Relaxed structures from a DFT study of these cases:
- an N vacancy with added 2 H near the interface of pseudomorphic Al0.25Ga0.75N on GaN(0001)
- an N vacancy near the interface of pseudomorphic Al0.25Ga0.75N on GaN(0001)

They can include metastable forms and reference structures, such as a clean host or a free molecule. Learned potentials proposed many of the starting structures, and made any amorphous part.

A periodic cell (Al20Ga140H2N159, charge +5), relaxed in r2SCAN:
321
Lattice="12.7344 0 0 0 11.0283 0 0 0 25.7721" pbc="T T T"
N 3.184 1.847 0.679
N 6.373 1.846 0.719
N 9.554 1.842 0.667
N 12.73 1.845 0.716
N 1.591 4.6 0.741
N 4.779 4.6 0.742
N 7.96 4.597 0.718
N 11.144 4.599 0.715
N 0.002 7.356 0.68
N 3.186 7.358 0.743
N 6.366 7.355 0.683
N 9.554 7.363 0.709
N 1.595 10.112 0.72
N 4.774 10.112 0.717
N 7.967 10.114 0.709
N 11.139 10.115 0.712
Ga 1.591 0.928 1.302
Ga 4.777 0.927 1.3
Ga 7.973 0.923 1.31
Ga 11.134 0.924 1.315
Ga 3.185 3.672 1.319
Ga 6.378 3.677 1.327
Ga 9.554 3.669 1.309
Ga 12.725 3.676 1.323
Ga 1.583 6.444 1.319
Ga 4.785 6.443 1.324
Ga 7.966 6.44 1.302
Ga 11.141 6.439 1.307
Ga 3.185 9.203 1.327
Ga 6.376 9.198 1.302
Ga 9.553 9.196 1.327
Ga 12.727 9.195 1.306
N 1.585 0.927 3.273
N 4.781 0.924 3.269
N 7.973 0.922 3.279
N 11.136 0.923 3.287
N 3.187 3.673 3.324
N 6.38 3.677 3.312
N 9.556 3.672 3.279
N 12.724 3.675 3.299
N 1.586 6.445 3.325
N 4.782 6.442 3.342
N 7.973 6.439 3.268
N 11.137 6.436 3.277
N 3.184 9.207 3.314
N 6.38 9.205 3.269
N 9.553 9.194 3.293
N 12.724 9.201 3.276
Ga 3.185 1.806 3.866
Ga 6.381 1.82 3.872
Ga 9.553 1.843 3.904
Ga 12.724 1.83 3.884
Ga 1.573 4.589 3.854
Ga 4.793 4.585 3.865
Ga 7.985 4.61 3.874
Ga 11.13 4.605 3.884
Ga 3.178 7.377 3.864
Ga 6.413 7.381 3.857
Ga 9.555 7.362 3.896
Ga 12.7 7.377 3.869
Ga 1.568 10.125 3.872
Ga 4.801 10.122 3.872
Ga 7.972 10.118 3.897
Ga 11.134 10.119 3.9
N 3.184 1.786 5.847
N 6.387 1.805 5.845
N 7.997 4.619 5.848
N 6.432 7.393 5.824
N 12.688 7.383 5.847
N 1.556 10.135 5.848
N 4.812 10.131 5.847
N 9.552 1.848 5.879
N 12.723 1.828 5.868
N 1.562 4.581 5.885
N 11.13 4.614 5.867
N 9.555 7.362 5.872
N 7.973 10.114 5.871
N 11.136 10.117 5.876
N 4.801 4.575 5.963
N 3.175 7.389 5.966
Ga 3.151 3.605 6.319
Ga 1.507 6.446 6.321
Ga 4.866 6.489 6.289
Ga 6.492 3.611 6.394
Ga 12.663 3.643 6.428
Ga 3.182 9.333 6.393
Ga 1.569 0.923 6.493
Ga 4.801 0.924 6.488
Ga 7.981 0.905 6.498
Ga 11.126 0.914 6.496
Ga 9.559 3.676 6.496
Ga 7.986 6.445 6.494
Ga 11.12 6.443 6.495
Ga 6.394 9.213 6.493
Ga 9.552 9.193 6.497
Ga 12.715 9.212 6.491
Ga 4.819 4.589 8.297
Ga 3.196 7.397 8.296
N 3.182 3.649 8.4
N 6.423 3.648 8.405
N 1.564 6.451 8.402
N 4.821 6.464 8.35
N 3.183 9.261 8.407
N 1.592 0.928 8.47
N 4.78 0.928 8.461
N 7.96 0.919 8.467
N 11.141 0.923 8.468
N 9.553 3.682 8.468
N 12.712 3.667 8.466
N 7.955 6.439 8.463
N 11.146 6.439 8.47
N 0.003 9.196 8.465
N 6.367 9.19 8.461
N 9.549 9.19 8.468
Ga 1.584 4.595 8.583
Ga 3.191 1.817 9.079
Ga 6.377 1.828 9.098
Ga 9.546 1.84 9.097
Ga 12.726 1.819 9.089
Ga 7.971 4.612 9.091
Ga 11.122 4.612 9.09
Ga 6.384 7.366 9.103
Ga 9.546 7.361 9.103
Ga 12.713 7.374 9.08
Ga 1.578 10.116 9.1
Ga 4.796 10.114 9.088
Ga 7.963 10.112 9.102
Ga 11.13 10.113 9.088
H 4.648 4.615 10.294
H 3.135 7.253 10.294
N 3.168 1.831 11.047
N 12.718 7.346 11.047
N 6.362 1.845 11.06
N 9.544 1.844 11.058
N 12.733 1.822 11.057
N 7.95 4.612 11.051
N 11.13 4.612 11.056
N 6.349 7.346 11.059
N 9.546 7.346 11.063
N 1.587 10.111 11.065
N 4.781 10.105 11.05
N 7.95 10.108 11.061
N 11.129 10.102 11.051
N 4.753 4.614 11.297
N 3.185 7.338 11.298
Ga 1.576 0.908 11.749
Ga 4.821 0.88 11.732
Ga 7.962 0.907 11.723
Ga 11.089 0.878 11.725
Ga 9.498 3.669 11.724
Ga 7.958 6.446 11.731
Ga 11.109 6.444 11.748
Ga 6.381 9.189 11.73
Ga 9.532 9.184 11.713
Ga 12.701 9.244 11.733
Ga 12.403 3.489 11.836
Ga 6.456 3.643 11.756
Ga 3.198 9.294 11.761
Ga 3.449 3.427 11.947
Ga 4.845 6.479 11.863
Ga 1.505 6.794 11.946
N 9.546 9.194 13.646
N 1.62 0.932 13.683
N 4.736 0.942 13.672
N 7.984 0.943 13.668
N 11.111 0.94 13.666
N 9.549 3.647 13.666
N 6.364 3.677 13.671
N 12.73 3.676 13.66
N 7.921 6.454 13.676
N 11.168 6.456 13.682
N 12.732 9.148 13.672
N 3.18 9.195 13.675
N 6.362 9.157 13.675
N 3.177 3.628 13.759
N 1.546 6.456 13.758
N 4.815 6.46 13.758
Ga 6.373 1.833 14.338
Al 9.543 1.84 14.303
Ga 7.962 4.606 14.338
Al 6.39 7.372 14.344
Ga 9.535 7.366 14.326
Ga 1.581 10.102 14.346
Ga 4.787 10.111 14.342
Ga 7.959 10.117 14.319
Ga 11.126 10.109 14.325
Al 3.175 1.787 14.367
Ga 12.73 1.803 14.351
Ga 1.572 4.587 14.36
Ga 4.813 4.611 14.394
Ga 11.108 4.619 14.35
Ga 3.214 7.38 14.396
Al 12.681 7.372 14.365
N 3.181 1.832 16.217
N 9.549 1.843 16.177
N 6.371 7.359 16.208
N 12.726 7.358 16.215
N 6.364 1.875 16.265
N 12.733 1.877 16.266
N 1.555 4.578 16.269
N 4.805 4.579 16.297
N 7.926 4.581 16.265
N 11.171 4.581 16.266
N 3.18 7.393 16.299
N 9.548 7.39 16.258
N 1.617 10.093 16.271
N 4.743 10.095 16.269
N 7.988 10.096 16.254
N 11.11 10.095 16.255
Ga 1.591 0.92 16.913
Ga 4.776 0.921 16.91
Ga 7.967 0.924 16.887
Ga 11.124 0.924 16.891
Ga 3.18 3.665 16.913
Al 6.374 3.673 16.899
Ga 9.545 3.665 16.894
Al 12.726 3.676 16.896
Ga 1.576 6.442 16.913
Ga 4.791 6.447 16.919
Ga 7.955 6.441 16.901
Ga 11.136 6.442 16.907
Al 3.182 9.203 16.904
Ga 6.372 9.191 16.901
Al 9.546 9.194 16.88
Ga 12.726 9.193 16.907
N 1.621 0.941 18.84
N 4.742 0.941 18.839
N 7.991 0.942 18.824
N 11.108 0.942 18.824
N 3.18 3.642 18.84
N 9.55 3.642 18.827
N 6.367 3.679 18.769
N 12.733 3.68 18.764
N 1.557 6.454 18.84
N 4.807 6.456 18.845
N 7.926 6.455 18.834
N 11.172 6.455 18.835
N 3.182 9.196 18.773
N 6.366 9.158 18.834
N 9.549 9.194 18.755
N 12.732 9.157 18.836
Al 9.549 1.841 19.44
Ga 11.146 4.594 19.45
Al 6.369 7.358 19.45
Ga 9.548 7.365 19.448
Al 12.731 7.356 19.449
Ga 7.966 10.111 19.444
Ga 11.132 10.11 19.445
Al 3.183 1.841 19.452
Ga 6.37 1.848 19.451
Ga 12.729 1.849 19.451
Ga 1.582 4.594 19.458
Ga 4.782 4.594 19.456
Ga 7.953 4.595 19.45
Ga 3.182 7.364 19.457
Ga 1.595 10.109 19.457
Ga 4.77 10.109 19.456
N 3.183 1.843 21.329
N 9.55 1.842 21.317
N 0.001 7.356 21.326
N 6.366 7.356 21.327
N -0.001 1.881 21.393
N 6.367 1.88 21.394
N 1.559 4.581 21.399
N 4.807 4.58 21.398
N 7.926 4.58 21.393
N 11.175 4.58 21.392
N 3.183 7.393 21.399
N 9.55 7.394 21.391
N 1.624 10.094 21.399
N 4.742 10.094 21.399
N 7.991 10.095 21.388
N 11.11 10.095 21.388
Ga 1.597 0.928 21.996
Ga 4.769 0.927 21.996
Ga 7.966 0.927 21.99
Ga 11.134 0.927 21.989
Al -0.001 3.68 21.997
Ga 3.183 3.674 22
Al 6.367 3.68 21.997
Ga 9.55 3.671 21.991
Ga 1.584 6.441 22.001
Ga 4.782 6.441 21.999
Ga 7.952 6.441 21.994
Ga 11.149 6.441 21.992
Al 3.183 9.193 21.999
Ga 6.369 9.187 21.994
Al 9.55 9.195 21.989
Ga 12.732 9.187 21.994
N 1.627 0.944 23.95
N 7.994 0.944 23.942
N 11.108 0.944 23.941
N 9.551 3.641 23.943
N 0.002 3.682 23.888
N 6.365 3.682 23.888
N 7.924 6.457 23.948
N 11.179 6.458 23.945
N -0.001 9.154 23.948
N 3.183 9.191 23.89
N 6.368 9.154 23.948
N 9.552 9.196 23.876
N 4.741 0.944 23.95
N 3.184 3.644 23.957
N 1.559 6.457 23.958
N 4.809 6.457 23.957
Al 3.184 1.843 24.543
Ga 6.371 1.847 24.529
Al 9.552 1.842 24.537
Ga 12.731 1.846 24.528
Ga 1.588 4.598 24.54
Ga 4.781 4.598 24.54
Ga 7.958 4.597 24.529
Ga 11.145 4.598 24.527
Al -0.001 7.357 24.544
Ga 3.185 7.36 24.541
Al 6.368 7.356 24.545
Ga 9.552 7.364 24.524
Ga 1.594 10.111 24.53
Ga 4.773 10.111 24.528
Ga 7.966 10.113 24.525
Ga 11.137 10.113 24.527

A periodic cell (Al20Ga140H2N159, charge +5), relaxed in r2SCAN:
321
Lattice="12.7344 0 0 0 11.0283 0 0 0 25.7721" pbc="T T T"
N 3.185 1.836 0.67
N 6.369 1.836 0.711
N 9.546 1.834 0.666
N 12.73 1.838 0.714
N 1.589 4.597 0.742
N 4.779 4.592 0.726
N 7.956 4.59 0.708
N 11.139 4.592 0.725
N 0.002 7.347 0.697
N 3.18 7.349 0.744
N 6.365 7.35 0.673
N 9.55 7.352 0.718
N 1.592 10.105 0.73
N 4.773 10.107 0.719
N 7.959 10.109 0.709
N 11.138 10.107 0.719
Ga 1.595 0.927 1.302
Ga 4.776 0.923 1.308
Ga 7.962 0.918 1.315
Ga 11.13 0.923 1.308
Ga 3.188 3.663 1.309
Ga 6.374 3.668 1.321
Ga 9.54 3.663 1.309
Ga 12.726 3.668 1.321
Ga 1.586 6.435 1.333
Ga 4.786 6.432 1.315
Ga 7.953 6.428 1.304
Ga 11.138 6.432 1.314
Ga 3.188 9.193 1.325
Ga 6.372 9.185 1.307
Ga 9.543 9.191 1.319
Ga 12.727 9.188 1.313
N 1.592 0.931 3.272
N 4.78 0.925 3.278
N 7.959 0.917 3.285
N 11.13 0.925 3.278
N 3.188 3.663 3.29
N 6.376 3.668 3.286
N 9.537 3.666 3.278
N 12.726 3.665 3.297
N 4.783 6.431 3.305
N 7.955 6.423 3.272
N 11.135 6.432 3.305
N 3.191 9.196 3.311
N 6.374 9.189 3.275
N 9.54 9.191 3.282
N 12.723 9.194 3.303
N 1.588 6.436 3.376
Ga 3.191 1.82 3.886
Ga 6.374 1.835 3.897
Ga 9.54 1.836 3.901
Ga 12.724 1.819 3.881
Ga 1.591 4.551 3.86
Ga 4.791 4.577 3.863
Ga 7.958 4.594 3.896
Ga 11.121 4.577 3.862
Ga 3.215 7.368 3.869
Ga 6.389 7.362 3.878
Ga 9.525 7.36 3.873
Ga 12.699 7.369 3.874
Ga 1.589 10.13 3.85
Ga 4.804 10.123 3.874
Ga 7.956 10.114 3.898
Ga 11.112 10.123 3.874
N 4.798 4.566 5.842
N 11.114 4.565 5.841
N 6.397 7.367 5.848
N 9.516 7.367 5.845
N 4.812 10.131 5.847
N 11.103 10.131 5.847
N 1.589 10.154 5.822
N 3.194 1.814 5.868
N 6.377 1.836 5.873
N 9.537 1.836 5.875
N 12.72 1.813 5.865
N 1.59 4.537 5.895
N 7.957 4.601 5.875
N 7.957 10.109 5.872
N 3.22 7.373 5.975
N 12.694 7.373 5.977
Ga 1.59 6.4 6.22
Ga 3.243 3.631 6.423
Ga 12.67 3.631 6.421
Ga 4.888 6.377 6.399
Ga 11.024 6.376 6.397
Ga 3.195 9.317 6.392
Ga 12.719 9.318 6.394
Ga 1.589 0.944 6.491
Ga 4.803 0.924 6.495
Ga 7.956 0.909 6.498
Ga 11.112 0.924 6.494
Ga 6.393 3.656 6.495
Ga 9.521 3.656 6.495
Ga 7.957 6.431 6.498
Ga 6.38 9.193 6.491
Ga 9.534 9.193 6.491
Ga 3.229 7.383 8.304
Ga 12.683 7.38 8.3
N 1.59 6.431 8.392
N 4.818 6.405 8.409
N 11.094 6.403 8.407
N 3.181 9.249 8.402
N 12.733 9.246 8.4
N 1.589 0.919 8.469
N 4.778 0.918 8.467
N 7.956 0.911 8.467
N 11.136 0.916 8.466
N 3.207 3.661 8.453
N 6.364 3.672 8.47
N 9.548 3.672 8.467
N 12.705 3.66 8.454
N 7.957 6.433 8.466
N 6.364 9.182 8.46
N 9.55 9.182 8.462
Ga 1.589 4.571 8.58
Ga 3.189 1.813 9.084
Ga 6.375 1.831 9.098
Ga 9.539 1.831 9.096
Ga 12.725 1.811 9.085
Ga 4.79 4.593 9.084
Ga 7.958 4.598 9.088
Ga 11.12 4.593 9.083
Ga 6.379 7.359 9.101
Ga 9.536 7.358 9.103
Ga 1.588 10.108 9.095
Ga 4.797 10.11 9.087
Ga 7.956 10.107 9.1
Ga 11.12 10.108 9.088
H 0.182 7.234 10.289
H 3.015 7.198 10.299
N 3.178 1.819 11.05
N 4.782 10.09 11.048
N 11.138 10.09 11.049
N 0.002 1.813 11.053
N 6.367 1.829 11.062
N 9.547 1.832 11.056
N 4.771 4.603 11.053
N 7.96 4.604 11.052
N 11.136 4.604 11.051
N 6.359 7.338 11.056
N 9.558 7.336 11.061
N 1.588 10.098 11.06
N 7.955 10.095 11.059
N 0.003 7.324 11.278
N 3.183 7.316 11.288
Ga 1.592 0.912 11.744
Ga 4.821 0.872 11.726
Ga 7.959 0.897 11.721
Ga 11.09 0.872 11.724
Ga 6.423 3.653 11.713
Ga 9.492 3.652 11.724
Ga 7.957 6.435 11.725
Ga 6.38 9.172 11.727
Ga 9.535 9.174 11.715
Ga 12.408 3.478 11.838
Ga 4.854 6.401 11.792
Ga 11.069 6.403 11.79
Ga 3.205 9.278 11.755
Ga 12.709 9.278 11.773
Ga 3.511 3.475 11.855
Ga 1.59 6.766 12.073
N 6.363 3.67 13.642
N 9.551 9.182 13.648
N 1.622 0.92 13.678
N 4.742 0.927 13.665
N 7.989 0.931 13.666
N 11.114 0.928 13.665
N 3.189 3.628 13.692
N 9.555 3.635 13.665
N -0.001 3.668 13.662
N 4.817 6.44 13.712
N 7.928 6.444 13.67
N 11.165 6.442 13.709
N 0.001 9.141 13.697
N 6.365 9.146 13.672
N 3.181 9.177 13.671
N 1.56 6.441 13.853
Al 3.184 1.791 14.334
Ga 6.374 1.828 14.32
Al 9.545 1.829 14.302
Ga 7.958 4.593 14.323
Al 6.387 7.354 14.322
Ga 9.529 7.357 14.338
Ga 4.791 10.102 14.336
Ga 7.959 10.106 14.317
Ga 11.124 10.102 14.337
Ga 0 1.79 14.35
Ga 1.592 4.552 14.368
Ga 4.813 4.599 14.369
Ga 11.11 4.601 14.364
Ga 3.25 7.37 14.415
Al 12.677 7.364 14.398
Ga 1.592 10.095 14.355
N 3.183 1.829 16.193
N 9.551 1.832 16.176
N 6.369 7.346 16.192
N 12.723 7.351 16.241
N 0 1.865 16.265
N 6.366 1.867 16.252
N 1.561 4.559 16.275
N 4.806 4.569 16.279
N 7.927 4.57 16.254
N 11.174 4.569 16.276
N 3.192 7.385 16.312
N 9.547 7.382 16.267
N 1.622 10.084 16.277
N 4.744 10.085 16.264
N 7.989 10.085 16.252
N 11.11 10.086 16.264
Ga 1.599 0.915 16.907
Ga 4.776 0.915 16.895
Ga 7.966 0.914 16.882
Ga 11.125 0.916 16.895
Ga 3.188 3.653 16.91
Al 6.374 3.663 16.887
Ga 9.542 3.654 16.894
Al 12.729 3.663 16.901
Ga 1.582 6.428 16.913
Ga 4.799 6.431 16.919
Ga 7.951 6.429 16.896
Ga 11.133 6.43 16.918
Al 3.187 9.195 16.91
Ga 6.371 9.178 16.893
Al 9.545 9.185 16.886
Ga 12.728 9.189 16.918
N 1.623 0.934 18.836
N 4.742 0.933 18.828
N 7.991 0.932 18.819
N 11.109 0.933 18.827
N 3.183 3.632 18.837
N 9.549 3.632 18.826
N -0.001 3.67 18.768
N 6.367 3.67 18.759
N 1.558 6.443 18.841
N 4.81 6.445 18.844
N 7.925 6.446 18.829
N 11.171 6.444 18.843
N 6.366 9.147 18.828
N -0.001 9.15 18.844
N 3.182 9.188 18.776
N 9.55 9.185 18.759
Al 3.185 1.831 19.449
Ga 6.369 1.839 19.443
Al 9.548 1.832 19.439
Ga 7.952 4.586 19.447
Al 6.37 7.348 19.448
Ga 7.965 10.102 19.442
Ga 12.731 1.839 19.453
Ga 1.584 4.584 19.458
Ga 4.784 4.583 19.454
Ga 11.145 4.583 19.453
Al 12.732 7.347 19.452
Ga 3.184 7.354 19.456
Ga 9.546 7.356 19.451
Ga 1.597 10.102 19.46
Ga 4.772 10.101 19.451
Ga 11.131 10.101 19.451
N 3.183 1.834 21.326
N 9.55 1.833 21.317
N 0 7.347 21.33
N 6.366 7.348 21.325
N -0.001 1.872 21.395
N 6.366 1.871 21.386
N 1.558 4.572 21.399
N 4.806 4.571 21.396
N 7.925 4.571 21.39
N 11.175 4.571 21.395
N 3.182 7.385 21.399
N 9.55 7.385 21.394
N 1.623 10.086 21.401
N 4.742 10.086 21.394
N 7.991 10.086 21.386
N 11.109 10.086 21.394
Ga 1.597 0.919 21.997
Ga 4.77 0.918 21.992
Ga 7.965 0.918 21.986
Ga 11.133 0.918 21.991
Ga 3.183 3.664 21.998
Al 6.367 3.671 21.992
Ga 9.549 3.663 21.991
Al 12.733 3.672 21.999
Ga 1.584 6.433 22.001
Ga 4.781 6.433 21.997
Ga 7.951 6.432 21.992
Ga 11.148 6.433 21.997
Al 3.183 9.185 22
Ga 6.367 9.179 21.992
Al 9.549 9.186 21.993
Ga 12.732 9.177 21.999
N 4.74 0.935 23.944
N 7.992 0.936 23.937
N 11.106 0.935 23.944
N 9.55 3.632 23.943
N 0 3.675 23.89
N 6.364 3.672 23.88
N 7.923 6.45 23.945
N 6.366 9.147 23.945
N 3.182 9.184 23.892
N 9.549 9.187 23.882
N 1.625 0.934 23.95
N 3.181 3.635 23.953
N 1.556 6.45 23.959
N 4.806 6.45 23.953
N 11.178 6.45 23.952
N 12.733 9.145 23.955
Al 3.184 1.834 24.539
Ga 6.368 1.838 24.526
Al 9.547 1.834 24.537
Ga 12.731 1.838 24.527
Ga 1.587 4.591 24.541
Ga 4.78 4.589 24.533
Ga 7.954 4.589 24.524
Ga 11.142 4.59 24.532
Al 6.367 7.35 24.54
Ga 3.182 7.351 24.541
Ga 9.549 7.353 24.529
Ga 1.594 10.103 24.534
Ga 4.773 10.105 24.529
Ga 7.961 10.107 24.525
Ga 11.136 10.105 24.529
Al -0.001 7.348 24.552

A periodic cell (Al20Ga140H2N159, charge +5), relaxed in r2SCAN:
321
Lattice="12.7344 0 0 0 11.0283 0 0 0 25.7721" pbc="T T T"
N 3.184 1.841 0.683
N 6.368 1.84 0.718
N 9.549 1.839 0.673
N 12.733 1.842 0.726
N 1.59 4.595 0.733
N 4.776 4.594 0.726
N 7.957 4.596 0.717
N 11.144 4.594 0.725
N 0.001 7.352 0.682
N 3.181 7.355 0.726
N 6.368 7.354 0.672
N 9.55 7.356 0.719
N 1.592 10.11 0.72
N 4.775 10.11 0.719
N 7.96 10.109 0.718
N 11.139 10.109 0.719
Ga 1.595 0.922 1.319
Ga 4.774 0.921 1.321
Ga 7.963 0.921 1.322
Ga 11.132 0.922 1.319
Ga 3.184 3.672 1.329
Ga 6.37 3.675 1.33
Ga 9.546 3.669 1.319
Ga 12.732 3.677 1.338
Ga 1.586 6.438 1.329
Ga 4.784 6.439 1.317
Ga 7.953 6.437 1.321
Ga 11.143 6.438 1.32
Ga 3.185 9.195 1.33
Ga 6.369 9.185 1.322
Ga 9.548 9.191 1.333
Ga 12.732 9.188 1.32
N 1.591 0.918 3.293
N 4.777 0.92 3.292
N 7.959 0.92 3.291
N 11.133 0.92 3.289
N 3.182 3.676 3.317
N 6.371 3.675 3.294
N 9.545 3.672 3.288
N 12.733 3.678 3.319
N 1.589 6.436 3.317
N 4.783 6.44 3.285
N 7.955 6.434 3.289
N 11.138 6.437 3.291
N 3.185 9.197 3.296
N 6.368 9.189 3.291
N 9.547 9.191 3.297
N 12.73 9.194 3.292
Ga 3.186 1.825 3.887
Ga 6.371 1.839 3.895
Ga 9.544 1.838 3.9
Ga 12.726 1.825 3.881
Ga 1.589 4.596 3.894
Ga 4.792 4.606 3.879
Ga 7.959 4.599 3.896
Ga 11.125 4.6 3.882
Ga 3.199 7.362 3.88
Ga 6.373 7.356 3.902
Ga 9.542 7.356 3.895
Ga 12.72 7.362 3.888
Ga 1.591 10.106 3.89
Ga 4.782 10.109 3.895
Ga 7.957 10.112 3.899
Ga 11.134 10.111 3.894
N 3.186 1.819 5.877
N 6.37 1.843 5.876
N 9.543 1.84 5.877
N 12.721 1.819 5.867
N 4.8 4.611 5.859
N 7.958 4.601 5.874
N 11.12 4.599 5.867
N 3.206 7.37 5.862
N 6.371 7.355 5.878
N 9.543 7.355 5.871
N 12.715 7.367 5.877
N 1.593 10.106 5.874
N 4.783 10.107 5.877
N 7.957 10.111 5.876
N 11.131 10.11 5.875
N 1.587 4.596 5.959
Ga 12.673 3.644 6.407
Ga 3.245 3.658 6.384
Ga 1.601 6.5 6.386
Ga 1.579 0.91 6.456
Ga 4.797 0.908 6.459
Ga 7.956 0.914 6.481
Ga 11.119 0.911 6.474
Ga 6.38 3.677 6.477
Ga 9.531 3.672 6.476
Ga 4.789 6.443 6.477
Ga 7.957 6.435 6.483
Ga 11.118 6.434 6.461
Ga 3.192 9.204 6.475
Ga 6.375 9.188 6.482
Ga 9.54 9.188 6.48
Ga 12.723 9.213 6.458
N 3.219 3.677 8.417
N 1.605 6.472 8.425
N 1.579 0.92 8.45
N 4.788 0.915 8.463
N 7.952 0.915 8.462
N 11.127 0.916 8.458
N 6.365 3.678 8.465
N 9.541 3.672 8.457
N 12.709 3.663 8.469
Ga 1.595 4.602 8.481
N 4.776 6.438 8.464
N 7.959 6.434 8.461
N 11.135 6.428 8.45
N 3.184 9.198 8.47
N 6.37 9.188 8.463
N 9.544 9.185 8.464
N 12.733 9.213 8.463
Ga 3.199 1.823 8.924
Ga 12.719 7.38 8.927
Ga 6.377 1.843 9.06
Ga 9.534 1.837 9.064
Ga 12.709 1.812 9.051
Ga 4.793 4.611 9.055
Ga 7.957 4.604 9.066
Ga 11.108 4.596 9.053
Ga 3.204 7.364 9.056
Ga 6.377 7.355 9.074
Ga 9.541 7.353 9.077
Ga 1.597 10.114 9.057
Ga 4.791 10.104 9.053
Ga 7.956 10.108 9.079
Ga 11.12 10.108 9.052
H 2.054 2.676 10.569
H 0.109 6.016 10.612
N 2.835 2.106 10.924
N 0.042 6.989 10.949
N 9.531 1.838 11.039
N 12.686 1.794 11.048
N 6.366 1.86 11.047
N 4.802 4.63 11.043
N 7.963 4.614 11.04
N 11.105 4.591 11.045
N 6.372 7.35 11.044
N 3.225 7.378 11.046
N 4.791 10.113 11.038
N 11.122 10.082 11.036
N 9.548 7.346 11.053
N 1.596 10.109 11.055
N 7.955 10.111 11.054
Ga 7.984 0.904 11.71
Ga 11.054 0.881 11.709
Ga 6.433 3.693 11.708
Ga 9.479 3.656 11.711
Ga 7.952 6.439 11.712
Ga 4.818 6.46 11.736
Ga 3.226 9.247 11.717
Ga 6.405 9.154 11.71
Ga 9.522 9.169 11.706
Ga 5.053 0.765 11.808
Ga 1.523 0.897 11.77
Ga 12.363 3.464 11.833
Ga 11.034 6.402 11.779
Ga 12.707 9.435 11.785
Ga 3.582 3.554 11.905
Ga 1.683 6.841 11.905
N 0.001 3.668 13.646
N 6.365 3.684 13.638
N 0.004 9.132 13.648
N 3.186 9.184 13.643
N 9.545 9.188 13.638
N 1.621 0.922 13.679
N 4.736 0.947 13.655
N 7.982 0.941 13.657
N 11.11 0.927 13.654
N 3.206 3.638 13.711
N 9.554 3.637 13.656
N 11.165 6.448 13.685
N 1.573 6.463 13.709
N 4.812 6.454 13.675
N 7.929 6.452 13.66
N 6.364 9.159 13.658
Al 3.175 1.809 14.335
Al 9.543 1.836 14.3
Ga 6.392 1.861 14.336
Ga 1.589 4.588 14.32
Ga 7.966 4.606 14.321
Al 12.699 7.347 14.334
Al 6.383 7.36 14.304
Ga 9.528 7.363 14.331
Ga 1.611 10.09 14.346
Ga 4.785 10.087 14.338
Ga 7.956 10.114 14.315
Ga 11.107 10.104 14.331
Ga 12.724 1.801 14.35
Ga 4.827 4.63 14.373
Ga 11.11 4.605 14.351
Ga 3.239 7.368 14.375
N 3.184 1.833 16.185
N 9.552 1.836 16.17
N 1.562 4.575 16.232
N 7.93 4.576 16.248
N 0 7.352 16.184
N 6.369 7.354 16.175
N 7.99 10.092 16.244
N 11.115 10.088 16.248
N 0.001 1.871 16.256
N 6.366 1.876 16.252
N 4.812 4.582 16.276
N 11.175 4.575 16.258
N 3.19 7.39 16.276
N 9.55 7.387 16.254
N 1.622 10.086 16.257
N 4.743 10.094 16.253
Ga 1.599 0.919 16.902
Ga 4.775 0.923 16.898
Ga 7.969 0.919 16.886
Ga 11.127 0.921 16.893
Al -0.001 3.675 16.884
Ga 3.187 3.667 16.895
Al 6.377 3.675 16.892
Ga 9.546 3.662 16.891
Ga 1.585 6.437 16.896
Ga 4.797 6.445 16.911
Ga 7.952 6.437 16.89
Ga 11.142 6.439 16.898
Al 3.186 9.195 16.898
Ga 6.375 9.182 16.89
Al 9.546 9.189 16.88
Ga 12.731 9.182 16.9
N 0.003 3.676 18.749
N 9.552 9.191 18.749
N 1.625 0.937 18.824
N 4.744 0.939 18.822
N 7.993 0.939 18.816
N 11.111 0.937 18.819
N 3.183 3.639 18.819
N 9.552 3.638 18.819
N 6.37 3.676 18.757
N 1.56 6.45 18.82
N 4.81 6.453 18.832
N 7.926 6.452 18.82
N 11.176 6.452 18.822
N 0.001 9.152 18.824
N 3.184 9.192 18.76
N 6.367 9.153 18.819
Ga -0.001 1.846 19.448
Al 3.185 1.838 19.445
Ga 6.371 1.845 19.448
Al 9.551 1.838 19.441
Ga 7.955 4.593 19.448
Ga 11.15 4.59 19.447
Al 0 7.351 19.445
Al 6.371 7.354 19.446
Ga 9.55 7.361 19.446
Ga 7.967 10.107 19.444
Ga 11.134 10.105 19.448
Ga 1.586 4.59 19.451
Ga 4.784 4.59 19.45
Ga 3.184 7.36 19.452
Ga 1.598 10.105 19.454
Ga 4.772 10.106 19.451
N 3.184 1.839 21.317
N 9.552 1.838 21.314
N 0.002 7.352 21.317
N 6.368 7.353 21.318
N 0.001 1.877 21.386
N 6.368 1.876 21.386
N 1.56 4.576 21.388
N 4.807 4.576 21.387
N 7.928 4.577 21.386
N 11.177 4.576 21.384
N 3.183 7.39 21.389
N 9.552 7.39 21.384
N 1.624 10.092 21.39
N 4.743 10.091 21.387
N 7.992 10.091 21.382
N 11.111 10.091 21.385
Ga 1.599 0.925 21.998
Ga 4.769 0.924 21.997
Ga 7.967 0.923 21.994
Ga 11.136 0.924 21.995
Al 0 3.677 21.998
Ga 3.184 3.668 22
Al 6.368 3.676 21.995
Ga 9.552 3.668 21.995
Ga 1.585 6.437 22
Ga 4.783 6.438 21.997
Ga 7.953 6.438 21.995
Ga 11.15 6.437 21.996
Ga -0.001 9.182 21.997
Al 3.184 9.191 21.998
Ga 6.369 9.184 21.995
Al 9.551 9.191 21.994
N 1.626 0.941 23.947
N 4.74 0.94 23.945
N 7.994 0.94 23.941
N 11.109 0.94 23.944
N 3.182 3.637 23.948
N 9.552 3.637 23.943
N 0.001 3.677 23.885
N 6.366 3.677 23.881
N 1.557 6.452 23.948
N 4.809 6.453 23.946
N 7.925 6.454 23.942
N 11.178 6.453 23.945
N 0 9.15 23.945
N 3.183 9.19 23.883
N 6.367 9.152 23.942
N 9.55 9.191 23.879
Ga -0.001 1.844 24.54
Ga 6.368 1.843 24.535
Al 9.55 1.839 24.545
Ga 1.588 4.594 24.543
Ga 4.779 4.593 24.539
Ga 7.956 4.594 24.534
Ga 11.146 4.593 24.539
Al 0 7.352 24.55
Ga 3.183 7.357 24.54
Al 6.368 7.354 24.544
Ga 9.55 7.358 24.535
Ga 1.595 10.108 24.536
Ga 4.773 10.108 24.536
Ga 7.963 10.108 24.536
Ga 11.137 10.107 24.536
Al 3.184 1.839 24.55
